Calculated properties

| compound | theory | remark | standard deviation of the (+2/0) charge transition level across sites at the top of the valence band [eV] | standard deviation over sites at the valence band maximum of the transition level ε(+2/0) relative to the VBM [eV] |
|---|---|---|---|---|
| self-trapped-hole peroxide state (q = +2) in low-density amorphous InGaZnO4 (ρ = 5.24 g/cm³) | HSE06 | a learned potential made the glass; not checked against measurements, and a related check on crystals missed | 0.21 | 0.17 |